- WGe2 on AlGaN2(000-1): r²SCAN interface energy 2.22 J/m²
- GdB6 on GaN(0001): r²SCAN interface energy 1.43 J/m²